Calculated properties

Compound  Case  Theory  Remark  Result
a free-standing (110) film of 8 cation layers cut from polar orthorhombic (Pca21) HfO2  polar axis c, with 2 H2O taken up on each face per 36 Å² cell  r2SCAN+rVV10  not checked against measurements  average Bader charge per cation in cation layer 1 from each surface, both sides averaged 2.66 e; average Bader charge per cation in cation layer 2 from each surface, both sides averaged 2.66 e; average Bader charge per cation in cation layer 3 from each surface, both sides averaged 2.66 e; average Bader charge per cation in cation layer 4 from each surface, both sides averaged 2.66 e
free-standing (100) slab of tetragonal (P42/nmc) Hf0.5Zr0.5O2 with 8 cation layers  indexed on a 3.6 × 3.6 × 5.2 Å cell, Hf and Zr in alternate planes, at -1.5% biaxial strain, bare  r2SCAN+rVV10  not checked against measurements; the film left that phase as it relaxed, and what it became depends on the search  average Bader charge per cation in cation layer 1 from each surface, both sides averaged 2.61 e; average Bader charge per cation in cation layer 2 from each surface, both sides averaged 2.64 e; average Bader charge per cation in cation layer 3 from each surface, both sides averaged 2.65 e; average Bader charge per cation in cation layer 4 from each surface, both sides averaged 2.66 e
a free-standing (001) film of 6 cation layers cut from tetragonal (P42/nmc) ZrO2  indexed on a 3.6 × 3.6 × 5.2 Å cell, at -3% biaxial strain, bare  r2SCAN+rVV10  not checked against measurements  average Bader charge per cation in cation layer 1 from each surface, both sides averaged 2.59 e; average Bader charge per cation in cation layer 2 from each surface, both sides averaged 2.66 e; average Bader charge per cation in cation layer 3 from each surface, both sides averaged 2.67 e